Relaxed structures from a DFT study of the reaction In-O + H2 → In-H + H-O of one molecule with one In-O bond in amorphous InGaZnO4

They can include metastable forms, forms that only their symmetry keeps from distorting, and reference structures, such as a clean host or a free molecule. Many lattices were held, and may come from another functional. Learned potentials proposed many of the starting structures, and made any amorphous part.

A cell of the film with the gas or its products, at a minimum along the reaction's path (15 Ga, 2 H, 15 In, 60 O and 15 Zn atoms), relaxed in r2SCAN+rVV10:
107
Lattice="10.9419 -0.1545 -0.3054 -0.1543 10.8275 0.1585 -0.3011 0.157 10.7519" pbc="T T T"
Zn 6.989 0.841 -0.111
O 7.466 9.806 0.003
In 5.387 5.465 0.108
O 1.831 9.333 0.361
O 0.379 3.459 0.571
Zn 5.613 8.624 0.618
In 10.206 1.321 0.85
O 8.91 7.368 0.908
O 1.802 5.941 0.963
Ga 2.887 10.75 1.001
O 2.98 1.872 1.213
O 4.356 7.062 1.2
O 4.591 10.194 1.325
O 6.353 1.787 1.412
Ga 4.743 2.726 1.458
Ga 8.45 9.117 1.484
O 9.156 3.12 1.596
O 9.899 10.231 1.67
H 0.669 8.212 1.942
O 4.929 4.516 2.171
O 6.803 8.945 2.411
H 0.847 7.788 2.544
In 0.167 4.08 2.569
In 3.193 5.876 2.577
Ga 9.109 6.62 2.618
Zn 7.791 2.446 2.723
In 5.865 -0.007 2.801
O 2.068 10.511 2.841
O 7.378 6.268 3.074
In 2.428 1.782 3.24
O 0.251 1.89 3.16
O 10.328 5.483 3.322
O 4.55 1.683 3.351
O 2.154 4.074 3.372
O 9.517 8.264 3.406
O 7.734 0.611 3.467
Ga 6.039 5.019 3.635
In 0.111 9.925 3.665
Ga 6.517 7.849 3.876
Zn 2.991 9.102 3.931
O 2.558 7.245 3.969
O 6.958 3.523 4.076
O 5.219 6.582 4.224
O 4.915 9.394 4.436
In 5.517 2.373 5.074
O 4.537 4.222 5.118
O 9.809 10.531 5.099
Ga 8.201 0.449 5.285
O 2.076 1.905 5.288
In -0.157 2.004 5.278
Zn 10.311 5.623 5.296
O 1.496 9.562 5.335
O 8.818 2.24 5.407
Zn 9.396 8.577 5.355
Zn 3.857 6.825 5.5
O 7.473 8.152 5.486
In 2.455 4.046 5.556
O 6.3 0.532 5.762
O 0.302 4.071 5.89
O 8.421 5.355 6.012
O 10.512 7.306 6.312
Ga 4.977 9.776 6.29
Ga 8.233 3.604 6.496
O 2.365 5.955 6.504
In 1.891 0.306 6.673
Ga 7.42 6.745 6.716
O 3.787 8.26 6.84
In 1.62 7.959 6.924
O 3.957 0.202 6.978
O 6.51 3.09 6.985
Zn 5.142 4.531 7.064
O 8.367 0.251 7.349
O 5.736 6.304 7.274
O 0.325 1.578 7.359
O 3.53 3.554 7.533
Zn 6.681 1.219 7.637
Zn 0.228 3.545 7.772
O 5.998 9.19 7.77
O 9.283 3.336 8.04
O 1.398 9.652 8.238
Zn 2.679 5.23 8.316
O 8.207 7.307 8.314
Zn 9.691 1.294 8.358
Zn 10.197 7.323 8.396
Ga 4.958 7.696 8.45
In 7.809 9.424 8.807
Ga 3.935 10.646 8.968
O 5.492 1.079 9.095
Zn 4.077 2.528 9.056
O 1.077 6.878 9.072
O 1.352 4.106 9.188
O 9.834 9.099 9.219
O 3.825 6.368 9.28
O 4.021 8.977 9.638
O 2.852 0.918 9.668
Ga 0.449 10.16 9.768
O 9.655 5.652 9.877
O 8.434 1.696 10.032
In 8.674 3.767 10.144
Ga 7.91 6.64 10.137
O 6.174 7.461 10.076
O 0.139 1.07 10.154
Zn 1.57 2.501 10.339
O 7.055 5.002 10.4
Ga 0.519 5.357 10.354
O 4.293 3.693 10.525
In 2.488 7.688 10.519

A cell of the film after the reaction (15 Ga, 2 H, 15 In, 60 O and 15 Zn atoms), relaxed in r2SCAN+rVV10:
107
Lattice="10.9419 -0.1545 -0.3054 -0.1543 10.8275 0.1585 -0.3011 0.157 10.7519" pbc="T T T"
Zn 6.991 0.826 -0.117
O 7.462 9.793 0.012
In 5.393 5.465 0.058
O 1.822 9.344 0.373
O 0.37 3.486 0.558
Zn 5.603 8.637 0.592
In 10.193 1.341 0.864
O 8.841 7.344 0.894
O 1.77 5.977 0.96
Ga 2.871 10.766 1.012
O 4.35 7.048 1.15
O 2.98 1.909 1.188
O 4.593 10.243 1.267
O 6.357 1.798 1.392
Ga 4.747 2.719 1.413
Ga 8.413 9.106 1.548
O 9.134 3.17 1.577
O 9.833 10.275 1.694
O 4.943 4.49 2.139
O 6.692 8.924 2.368
In 3.25 5.836 2.511
In 0.157 4.131 2.556
Ga 9.025 6.596 2.602
Zn 7.784 2.456 2.707
In 5.845 -0.001 2.773
H 0.644 8.154 2.806
O 2.116 10.575 2.839
O 0.259 1.999 3.131
O 7.3 6.219 3.092
In 2.423 1.817 3.217
O 4.55 1.697 3.346
O 10.325 5.547 3.313
O 9.187 8.296 3.342
O 7.709 0.613 3.449
O 2.17 4.139 3.364
In 0.134 9.711 3.537
H 1.567 7.435 3.574
Ga 5.976 4.982 3.659
O 2.52 7.301 3.834
Ga 6.465 7.823 3.834
Zn 3.022 9.225 3.998
O 6.961 3.514 4.085
O 5.055 6.598 4.087
O 4.912 9.408 4.443
O 9.824 10.508 5.034
In 5.529 2.351 5.07
O 4.581 4.24 5.126
In -0.14 1.972 5.239
Ga 8.221 0.437 5.253
O 2.094 1.923 5.273
Zn 10.296 5.617 5.294
Zn 9.334 8.585 5.29
O 1.543 9.558 5.348
O 8.839 2.226 5.381
In 2.469 4.055 5.541
O 7.391 8.125 5.467
Zn 4.102 6.727 5.707
O 6.326 0.524 5.765
O 0.313 4.079 5.869
O 8.419 5.341 6.011
O 10.501 7.336 6.246
Ga 5 9.794 6.298
O 2.409 5.995 6.434
Ga 8.25 3.58 6.473
In 1.903 0.31 6.662
Ga 7.416 6.734 6.698
O 3.806 8.282 6.84
In 1.631 7.981 6.909
O 3.971 0.219 6.974
O 6.533 3.065 6.986
Zn 5.182 4.468 7.125
O 5.686 6.304 7.176
O 8.389 0.238 7.338
O 0.33 1.57 7.332
O 3.517 3.575 7.517
Zn 6.703 1.193 7.647
Zn 0.238 3.531 7.745
O 6.011 9.202 7.781
O 9.296 3.323 8.02
O 1.414 9.659 8.243
Zn 2.644 5.261 8.283
O 8.196 7.308 8.281
Zn 10.195 7.324 8.348
Zn 9.7 1.29 8.352
Ga 4.957 7.729 8.461
In 7.824 9.429 8.823
Zn 4.05 2.524 9.037
O 1.083 6.875 9.023
Ga 3.926 10.663 8.97
O 5.489 1.09 9.088
O 1.345 4.116 9.17
O 3.82 6.38 9.238
O 9.847 9.082 9.195
O 2.832 0.941 9.642
O 4.007 8.991 9.634
O 9.651 5.66 9.829
Ga 0.448 10.163 9.77
O 8.432 1.697 10.024
O 6.164 7.457 10.037
In 8.675 3.767 10.119
Ga 7.91 6.637 10.099
O 0.129 1.074 10.155
Zn 1.551 2.51 10.326
O 7.041 4.995 10.293
Ga 0.509 5.364 10.341
O 4.295 3.704 10.488
In 2.462 7.707 10.502

A cell of the film after the gas was taken out (15 Ga, 15 In, 60 O and 15 Zn atoms), relaxed in r2SCAN+rVV10:
105
Lattice="10.9419 -0.1545 -0.3054 -0.1543 10.8275 0.1585 -0.3011 0.157 10.7519" pbc="T T T"
Zn 6.979 0.856 -0.124
O 7.435 9.813 -0.061
In 5.377 5.464 0.108
O 1.812 9.322 0.391
O 0.38 3.45 0.571
Zn 5.59 8.616 0.613
In 10.203 1.309 0.848
O 8.928 7.376 0.886
O 1.741 5.971 1.003
Ga 2.882 10.741 1.005
O 2.971 1.859 1.225
O 4.337 7.057 1.204
O 4.588 10.186 1.332
O 6.346 1.79 1.406
Ga 8.433 9.124 1.375
Ga 4.734 2.73 1.48
O 9.156 3.099 1.584
O 9.86 10.224 1.68
O 4.931 4.533 2.178
O 6.843 8.965 2.395
In 0.169 4.058 2.567
In 3.164 5.865 2.577
Ga 9.165 6.636 2.599
Zn 7.789 2.45 2.717
In 5.867 -0.002 2.797
O 2.069 10.498 2.848
O 7.416 6.307 3.039
O 0.249 1.858 3.165
O 4.552 1.698 3.346
In 2.428 1.771 3.254
O 10.291 5.419 3.328
O 2.151 4.055 3.375
O 9.712 8.19 3.444
O 7.722 0.629 3.476
Ga 6.083 5.058 3.601
In 0.119 9.956 3.661
Ga 6.555 7.872 3.865
Zn 2.988 9.086 3.938
O 2.579 7.232 3.983
O 6.961 3.547 4.056
O 5.286 6.595 4.261
O 4.922 9.399 4.425
In 5.526 2.404 5.061
O 4.521 4.235 5.128
O 9.802 10.537 5.096
Ga 8.193 0.457 5.288
O 2.067 1.899 5.298
In -0.162 2.006 5.29
Zn 10.313 5.625 5.288
O 1.504 9.571 5.347
O 8.812 2.252 5.403
Zn 9.45 8.574 5.362
Zn 3.883 6.802 5.503
O 7.521 8.169 5.47
In 2.451 4.041 5.568
O 6.282 0.549 5.758
O 0.304 4.07 5.906
O 8.42 5.362 6.005
O 10.528 7.287 6.339
Ga 4.963 9.785 6.28
Ga 8.24 3.614 6.502
O 2.375 5.954 6.511
In 1.882 0.302 6.691
Ga 7.416 6.755 6.696
O 3.786 8.259 6.83
In 1.63 7.957 6.915
O 3.947 0.199 6.985
O 6.512 3.106 6.98
Zn 5.136 4.538 7.068
O 8.356 0.267 7.335
O 5.736 6.312 7.271
O 0.319 1.577 7.371
O 3.53 3.556 7.548
Zn 6.663 1.232 7.627
Zn 0.23 3.546 7.786
O 5.989 9.186 7.751
O 9.283 3.335 8.045
Zn 2.67 5.232 8.325
O 8.2 7.302 8.305
O 1.394 9.639 8.252
Zn 9.687 1.291 8.361
Zn 10.195 7.318 8.402
Ga 4.949 7.697 8.446
In 7.807 9.421 8.756
Ga 3.932 10.645 8.971
O 5.481 1.091 9.089
Zn 4.065 2.532 9.071
O 1.07 6.866 9.094
O 1.351 4.106 9.204
O 9.82 9.101 9.215
O 3.818 6.372 9.284
O 4.014 8.976 9.639
O 2.846 0.908 9.679
Ga 0.444 10.146 9.783
O 9.64 5.641 9.875
O 8.432 1.686 10.025
In 8.666 3.759 10.145
Ga 7.901 6.631 10.125
O 6.166 7.455 10.083
O 0.137 1.06 10.161
Zn 1.568 2.496 10.349
O 7.042 4.993 10.392
Ga 0.508 5.36 10.367
O 4.264 3.695 10.547
In 2.468 7.689 10.532

A cell of the film with the gas or its products, at a minimum along the reaction's path (15 Ga, 2 H, 15 In, 60 O and 15 Zn atoms), relaxed in r2SCAN+rVV10:
107
Lattice="10.7623 0.0658 0.0979 0.0632 10.8061 0.1781 0.0955 0.1814 10.9394" pbc="T T T"
In 1.492 4.715 0.159
In 9.938 2.011 0.263
O 7.672 8.401 0.344
O 2.899 10.736 0.36
O 3.475 2.489 0.519
O 8.65 0.369 0.721
O 6.173 2.224 0.897
O 0.094 6.255 0.955
O 0.124 8.948 0.972
Ga 4.235 0.894 1.091
In 3.763 6.866 1.102
H 5.118 4.215 1.323
Ga 9.332 5.163 1.281
O 10.552 3.668 1.446
H 5.497 4.868 1.421
O 5.627 10.48 1.54
O 2.789 4.931 1.77
O 0.154 0.93 1.916
Zn 7.324 7.511 2.019
In 1.681 10.141 1.982
O 5.608 6.683 2.093
O 2.565 8.198 2.236
O 7.984 3.913 2.413
Zn 3.359 3.075 2.51
Ga 6.72 2.578 2.636
O 3.32 1.015 2.72
O 8.826 6.392 2.666
Zn 10.643 7.567 2.689
In 9.134 10.717 2.916
O 7.618 9.122 3.221
In 10.798 2.603 3.439
O 5.178 3.31 3.424
Zn 6.102 10.304 3.432
Zn 1.951 5.197 3.543
Zn 5.349 5.464 3.516
O 7.304 1.076 3.569
O 1.894 3.263 3.944
Ga 8.387 5.078 3.924
O 10.051 9.059 4.019
O 0.895 6.669 4.139
Zn 2.76 7.908 4.105
O 3.642 5.892 4.212
O 1.722 10.049 4.224
Ga 3.236 0.173 4.359
O 9.918 0.987 4.533
O 4.66 9.762 4.482
O 9.8 4.103 4.565
O 6.774 5.02 4.851
Ga 8.237 8.581 4.915
Zn 5.57 3.405 5.324
O 8.874 6.819 5.345
Ga 0.123 10.097 5.289
Zn 8.12 1.105 5.544
O 6.536 8.012 5.612
O 3.461 1.189 5.814
Zn 2.473 2.835 5.8
Ga 10.685 6.801 5.793
O 3.425 7.957 5.884
Zn 3.833 5.846 6.064
Ga 5.037 8.976 6.178
O 8.762 9.912 6.175
O 6.656 2.253 6.419
O 4.077 3.729 6.522
Zn 9.833 3.91 6.463
In 7.146 6.261 6.573
O 0.527 8.215 6.617
O 6.08 10.425 6.855
O 0.942 3.082 6.987
O 0.722 10.645 6.977
O 9.057 2.187 7.114
O 10.578 5.608 7.188
In 4.955 1.284 7.335
O 5.26 6.041 7.427
O 2.553 5.766 7.629
O 8.104 4.764 7.732
In 2.488 7.83 7.735
In 10.754 1.45 8.015
Ga 7.59 2.979 8.01
In 7.679 9.739 8.034
Ga 1.198 4.572 8.118
O 4.39 8.755 8.111
Ga 10.832 9.301 8.268
O 7.571 7.595 8.359
In 4.303 4.452 8.545
O 3.554 0.964 8.757
O 5.895 3.03 8.896
In 9.246 6.092 9.047
O 9.501 10.422 9.011
In 5.598 7.317 9.137
O 1.684 9.105 9.22
O 2.503 3.744 9.373
O 10.262 7.865 9.483
Zn 3.535 9.902 9.632
O 6.569 10.659 9.648
O 10.832 4.783 9.692
O 0.764 1.577 9.809
O 8.363 2.709 9.857
Ga 2.605 1.902 10.027
O 5.186 5.55 10.166
O 2.446 6.805 10.431
Zn 7.233 1.232 10.581
In 6.705 4.121 10.646
Ga 0.901 7.835 10.679
O 4.785 8.507 10.71
O 8.231 5.525 10.829
Zn 9.357 9.625 10.882
Ga 6.242 9.551 11.125

A cell of the film with the gas or its products, at a minimum along the reaction's path (15 Ga, 2 H, 15 In, 60 O and 15 Zn atoms), relaxed in r2SCAN+rVV10:
107
Lattice="10.7623 0.0658 0.0979 0.0632 10.8061 0.1781 0.0955 0.1814 10.9394" pbc="T T T"
In 1.551 4.704 0.141
Ga 6.133 9.311 0.23
In 9.877 2.071 0.335
O 2.931 10.755 0.309
O 7.699 8.39 0.366
O 3.369 2.496 0.552
O 8.6 0.379 0.768
O 6.007 1.978 0.947
O 0.178 9.072 0.91
O 0.163 6.417 1.016
In 3.63 6.933 1.016
Ga 4.291 0.904 1.071
Ga 9.487 5.301 1.107
H 5.951 6.236 1.133
O 10.61 3.777 1.401
O 5.472 10.267 1.62
H 6.223 4.48 1.673
O 2.851 5.01 1.744
O 0.107 1.002 1.942
O 5.657 6.762 1.907
In 1.692 10.28 1.96
Zn 7.589 7.537 2.075
O 2.457 8.207 2.251
Zn 3.284 3.016 2.481
O 8.27 3.186 2.643
O 8.667 6.058 2.6
Zn 0.248 7.674 2.61
O 3.264 0.929 2.668
Ga 6.644 2.308 2.681
In 9.081 10.75 2.964
Zn 5.336 5.193 3.183
O 7.627 9.055 3.255
In 10.68 2.67 3.444
O 5.114 3.129 3.415
Zn 6.017 10.099 3.47
Zn 2.056 5.215 3.567
O 7.149 0.843 3.708
Ga 8.334 4.703 3.79
O 1.866 3.275 3.903
O 10.063 9.077 3.996
O 3.826 5.889 4.115
Zn 2.871 7.963 4.113
O 0.988 6.67 4.183
O 1.681 10.067 4.216
Ga 3.196 0.17 4.345
O 4.524 9.647 4.505
O 9.851 1.012 4.557
O 9.869 4.201 4.643
O 6.745 4.936 4.714
Ga 8.249 8.582 4.962
Zn 5.526 3.401 5.31
O 8.887 6.882 5.391
Ga 10.859 10.202 5.379
Zn 8.05 1.084 5.603
O 6.509 8.01 5.606
O 3.421 1.21 5.77
Zn 2.408 2.849 5.788
Ga 10.687 6.791 5.778
O 3.427 7.833 5.913
Zn 3.873 5.808 6.009
Ga 5.003 8.927 6.216
O 8.756 9.913 6.206
In 7.137 6.209 6.448
O 6.594 2.284 6.487
O 4.04 3.716 6.514
Zn 9.77 3.92 6.521
O 0.534 8.216 6.617
O 6.045 10.413 6.849
O 0.898 3.084 7.009
O 0.684 10.678 6.971
O 8.987 2.184 7.187
O 10.576 5.633 7.211
In 4.895 1.276 7.283
O 5.3 5.978 7.425
O 2.57 5.721 7.604
O 8.104 4.76 7.668
In 2.446 7.775 7.752
In 7.648 9.729 8.05
In 10.708 1.456 8.051
Ga 7.537 3.02 8.091
Ga 1.175 4.586 8.125
O 4.36 8.731 8.099
Ga 10.803 9.321 8.234
O 7.544 7.59 8.327
In 4.285 4.455 8.563
O 3.519 0.998 8.725
O 5.882 3.113 9.023
In 9.205 6.129 8.983
O 9.472 10.444 9.013
In 5.594 7.286 9.102
O 1.669 9.139 9.179
O 2.479 3.738 9.369
O 10.221 7.904 9.467
Zn 3.537 9.919 9.584
O 10.835 4.886 9.722
O 6.535 10.607 9.685
O 0.702 1.615 9.854
Ga 2.56 1.888 10.037
O 8.295 2.749 9.96
O 5.106 5.605 10.273
O 2.383 6.825 10.328
Zn 7.223 1.209 10.55
Ga 0.877 7.914 10.621
O 4.762 8.484 10.668
O 8.242 5.527 10.787
In 6.591 4.116 10.854
Zn 9.355 9.686 10.892

A cell of the film after the reaction (15 Ga, 2 H, 15 In, 60 O and 15 Zn atoms), relaxed in r2SCAN+rVV10:
107
Lattice="10.7623 0.0658 0.0979 0.0632 10.8061 0.1781 0.0955 0.1814 10.9394" pbc="T T T"
In 1.549 4.733 0.157
In 9.951 2.002 0.293
O 7.639 8.342 0.33
O 2.95 10.751 0.295
O 3.463 2.513 0.53
O 8.582 0.382 0.739
O 6.153 2.132 0.895
O 0.13 9.052 0.877
Ga 4.293 0.921 1.045
O 0.113 6.384 0.989
In 3.683 6.916 0.997
Ga 9.458 5.234 1.123
O 10.627 3.735 1.368
O 5.569 10.4 1.581
H 6.173 4.811 1.784
O 2.854 5.015 1.774
O 0.138 0.965 1.902
In 1.689 10.242 1.895
Zn 7.427 7.473 2.02
O 2.431 8.192 2.226
O 5.424 7.11 2.386
Zn 3.328 3.03 2.51
O 3.233 0.924 2.623
O 8.295 3.261 2.638
O 8.621 6.084 2.564
Zn 0.173 7.637 2.557
Ga 6.718 2.311 2.67
In 9.119 10.7 2.907
H 5.153 7.712 3.109
Zn 5.361 5.18 3.204
O 7.624 9.035 3.195
In 10.687 2.657 3.407
O 5.168 3.026 3.419
Zn 6.066 10.16 3.449
Zn 2.051 5.179 3.613
O 7.224 0.844 3.68
Ga 8.362 4.756 3.815
O 1.864 3.216 3.908
O 10.067 9.047 3.983
O 0.995 6.681 4.161
Zn 2.542 8.115 4.168
O 1.675 10.015 4.214
Ga 3.195 0.158 4.279
O 3.85 5.378 4.302
O 4.549 9.649 4.425
O 9.879 0.985 4.474
O 9.957 4.277 4.563
O 6.77 4.926 4.741
Ga 8.238 8.568 4.903
Zn 5.468 3.455 5.317
O 8.887 6.875 5.363
Ga 10.832 10.221 5.39
Zn 8.059 1.107 5.538
O 6.483 7.972 5.54
O 3.283 1.09 5.778
Zn 2.367 2.792 5.813
Ga 10.684 6.821 5.76
O 3.419 7.802 5.823
Zn 3.898 5.834 6.079
Ga 4.99 8.918 6.147
O 8.721 9.908 6.149
Zn 9.862 3.964 6.442
O 6.56 2.297 6.511
In 7.147 6.215 6.458
O 0.554 8.266 6.567
O 4.054 3.475 6.68
O 6.004 10.397 6.791
O 8.991 2.246 6.91
O 0.578 10.754 6.99
O 0.885 3.076 7.054
In 4.835 1.284 7.176
O 10.648 5.67 7.187
O 5.323 5.928 7.457
O 8.185 4.783 7.616
O 2.62 5.714 7.622
In 2.432 7.771 7.71
Ga 7.604 3.039 8.013
O 4.341 8.699 8.046
In 7.616 9.739 7.997
In 10.493 1.509 8.12
Ga 1.211 4.58 8.128
Ga 10.811 9.357 8.218
O 7.523 7.59 8.307
In 4.33 4.395 8.603
O 3.669 1.01 8.791
In 9.228 6.104 8.97
O 9.427 10.397 8.991
In 5.579 7.307 9.101
O 1.675 9.135 9.147
O 6.09 3.284 9.15
O 2.498 3.749 9.405
O 10.227 7.889 9.422
O 8.686 2.432 9.567
Zn 3.542 9.924 9.555
O 10.865 4.904 9.707
O 6.576 10.659 9.65
O 0.773 1.548 9.819
Ga 2.596 1.89 10.012
O 4.972 5.696 10.325
Zn 7.273 1.35 10.429
O 2.372 6.846 10.353
Ga 0.856 7.903 10.599
O 8.264 5.356 10.747
O 4.783 8.53 10.668
Zn 9.293 9.663 10.866
In 6.433 4.311 11.001
Ga 6.248 9.571 11.124

A cell of the film after the gas was taken out (15 Ga, 15 In, 60 O and 15 Zn atoms), relaxed in r2SCAN+rVV10:
105
Lattice="10.7623 0.0658 0.0979 0.0632 10.8061 0.1781 0.0955 0.1814 10.9394" pbc="T T T"
In 1.495 4.705 0.155
In 9.929 2.012 0.26
O 7.676 8.43 0.348
O 2.869 10.698 0.362
O 3.442 2.458 0.508
O 8.615 0.391 0.727
O 6.144 2.331 0.919
O 0.111 6.243 0.954
O 0.116 8.929 0.972
Ga 4.174 0.862 1.092
In 3.812 6.802 1.055
Ga 9.34 5.165 1.283
O 10.555 3.664 1.444
O 5.657 10.553 1.52
O 2.815 4.914 1.757
O 0.147 0.914 1.914
O 5.682 6.526 1.971
Zn 7.322 7.497 1.997
In 1.663 10.095 1.986
O 2.626 8.17 2.215
O 7.979 3.946 2.407
Zn 3.379 3.077 2.48
Ga 6.731 2.598 2.648
O 3.322 1.021 2.737
O 8.844 6.404 2.666
Zn 10.632 7.553 2.693
In 9.12 10.723 2.915
O 7.594 9.117 3.217
In 0.047 2.534 3.337
O 5.182 3.335 3.407
Zn 5.354 5.397 3.42
Zn 6.092 10.321 3.427
Zn 1.985 5.201 3.537
O 7.296 1.092 3.58
O 1.904 3.268 3.933
Ga 8.391 5.098 3.931
O 10.034 9.062 4.015
O 0.907 6.664 4.127
Zn 2.816 7.881 4.083
O 3.687 5.88 4.213
O 1.715 10.03 4.212
Ga 3.223 0.159 4.36
O 9.915 0.991 4.535
O 4.654 9.751 4.474
O 9.789 4.091 4.561
O 6.772 5.029 4.85
Ga 8.225 8.583 4.912
Zn 5.589 3.433 5.331
O 8.877 6.822 5.342
Ga 0.117 10.096 5.279
Zn 8.123 1.124 5.563
O 6.531 8.006 5.619
O 3.43 1.171 5.819
Zn 2.476 2.838 5.786
Ga 10.694 6.799 5.78
O 3.433 7.939 5.885
Zn 3.864 5.833 6.071
Ga 5.032 8.971 6.181
O 8.745 9.919 6.172
O 6.646 2.267 6.455
O 4.09 3.702 6.54
Zn 9.823 3.91 6.461
In 7.143 6.262 6.577
O 0.532 8.21 6.611
O 6.06 10.423 6.858
O 0.94 3.072 6.976
O 0.712 10.64 6.967
O 9.041 2.194 7.137
O 10.592 5.604 7.174
In 4.937 1.291 7.318
O 5.273 6.018 7.48
O 2.566 5.745 7.619
O 8.124 4.775 7.72
In 2.487 7.809 7.739
In 10.746 1.446 8.006
In 7.67 9.752 8.037
Ga 7.589 3.004 8.063
Ga 1.2 4.562 8.105
O 4.39 8.732 8.119
Ga 10.834 9.293 8.261
O 7.563 7.604 8.366
In 4.3 4.444 8.579
O 3.574 0.953 8.774
O 5.914 3.098 8.966
In 9.257 6.088 9.038
O 9.505 10.415 9.009
In 5.607 7.316 9.166
O 1.685 9.101 9.211
O 2.493 3.729 9.366
O 10.27 7.856 9.473
Zn 3.538 9.885 9.632
O 6.584 10.709 9.647
O 10.836 4.776 9.683
O 0.751 1.56 9.803
O 8.366 2.752 9.89
Ga 2.585 1.887 10.014
O 5.11 5.573 10.273
O 2.445 6.797 10.407
Zn 7.187 1.312 10.598
In 6.668 4.221 10.748
Ga 0.902 7.824 10.672
O 4.81 8.531 10.723
O 8.241 5.568 10.831
Zn 9.356 9.656 10.884
Ga 6.26 9.595 11.117

A cell of the film with the gas or its products, at a minimum along the reaction's path (15 Ga, 2 H, 15 In, 60 O and 15 Zn atoms), relaxed in r2SCAN+rVV10:
107
Lattice="10.7623 0.0658 0.0979 0.0632 10.8061 0.1781 0.0955 0.1814 10.9394" pbc="T T T"
In 1.585 4.708 0.128
In 9.919 1.977 0.24
Ga 6.191 9.49 0.261
O 7.668 8.434 0.408
O 2.817 10.591 0.381
O 3.428 2.386 0.537
In 6.448 4.627 0.6
O 8.516 0.456 0.737
O 6.285 2.557 0.791
O 0.221 6.232 1.011
O 0.066 8.908 0.99
Ga 4.042 0.752 1.129
In 3.769 6.844 1.103
Ga 9.476 5.176 1.304
O 10.566 3.618 1.437
O 5.65 10.661 1.581
O 2.856 4.918 1.773
O 0.145 0.868 1.871
O 5.781 6.281 1.887
Zn 7.361 7.497 2.038
In 1.617 10.056 2.034
O 2.618 8.159 2.288
O 7.852 4.024 2.411
Zn 3.365 3.037 2.482
Ga 6.737 2.515 2.578
O 8.877 6.403 2.66
Zn 10.64 7.555 2.732
O 3.181 0.96 2.764
In 9.106 10.687 2.876
O 7.532 9.083 3.238
In 0.117 2.476 3.286
O 5.178 3.291 3.328
O 7.3 1.056 3.533
Zn 5.331 5.388 3.524
Zn 6.059 10.324 3.476
Zn 1.991 5.201 3.561
Ga 8.386 5.117 3.942
O 1.932 3.266 3.959
O 9.997 9.049 4.011
O 3.685 5.926 4.241
O 0.917 6.67 4.175
Zn 2.73 7.911 4.182
O 1.68 9.972 4.294
Ga 3.183 0.124 4.411
O 9.874 4.138 4.376
O 9.928 0.958 4.459
O 4.616 9.715 4.485
O 6.768 5.02 4.863
Ga 8.199 8.576 4.929
Zn 5.534 3.355 5.256
O 8.857 6.808 5.347
Zn 8.171 1.176 5.449
Ga 10.819 10.145 5.443
O 6.5 7.986 5.64
O 3.515 1.176 5.819
Zn 2.505 2.798 5.841
Ga 10.675 6.832 5.816
O 3.401 7.946 5.965
Zn 3.835 5.804 6.122
Zn 10.095 3.921 6.246
Ga 4.993 8.951 6.209
O 8.707 9.922 6.166
O 6.66 2.235 6.282
O 4.111 3.736 6.529
In 7.103 6.252 6.603
O 0.487 8.28 6.596
O 9.103 2.398 6.816
O 6.014 10.353 6.913
O 0.996 3.048 7.024
O 0.573 10.743 7.028
O 10.579 5.578 7.159
In 5.008 1.281 7.368
O 5.243 6 7.54
H 7.526 0.952 7.591
O 2.525 5.761 7.601
O 8.013 4.848 7.825
In 2.462 7.783 7.827
Ga 7.655 3.054 7.902
In 10.504 1.536 8.095
Ga 1.25 4.544 8.121
In 7.629 9.634 8.063
H 7.942 0.928 8.22
O 4.355 8.707 8.213
Ga 10.832 9.334 8.287
O 7.529 7.56 8.42
In 4.496 4.309 8.621
O 3.59 0.93 8.797
O 5.979 2.783 8.793
In 9.273 6.03 9.039
O 9.454 10.334 9.056
In 5.569 7.311 9.219
O 1.66 9.125 9.236
O 2.602 3.744 9.365
O 10.313 7.782 9.429
O 8.721 2.411 9.472
O 0.145 4.709 9.604
Zn 3.54 9.882 9.65
O 6.566 10.682 9.705
O 0.772 1.565 9.796
Ga 2.582 1.892 9.973
Zn 7.072 1.578 10.34
O 5.071 5.558 10.295
O 2.462 6.842 10.41
Ga 0.877 7.828 10.671
O 8.362 5.507 10.871
O 4.875 8.51 10.852
Zn 9.303 9.726 10.931
